formula  symmetry  case  functional  remark  Hf 4f binding energy shift relative to defect-free bulk in the initial-state approximation (single atom 2.5 Å from the defect centre) [eV]  initial-state Hf 4f core-level binding-energy shift relative to the perfect crystal (single atom 2.6 Å from the defect center, lower value of the 2 inequivalent sites at that distance) [eV]  initial-state ΔEB(Hf 4f) w.r.t. perfect crystal (one atom at r = 2.6 Å from defect center, higher-valued of 2 site types at this r) [eV]  initial-state Hf 4f core-level binding-energy shift relative to the perfect crystal (single atom 2.8 Å from the defect center, lower value of the 2 inequivalent sites at that distance) [eV]  initial-state ΔEB(Hf 4f) w.r.t. perfect crystal (one atom at r = 2.8 Å from defect center, higher-valued of 2 site types at this r) [eV]  Hf 4f binding energy shift relative to defect-free bulk in the initial-state approximation (single atom 3.0 Å from the defect centre) [eV]
monoclinic hafnium oxide  P2_1/c  interstitial Cu atom (Cu_i), in the q = -1 charge state  r²SCAN  such values missed their lab check, which had only other elements; the frozen core may make Hf's shifts 10 to 20% too large  -0.70  -0.55  -0.09  -0.44  -0.10  -0.06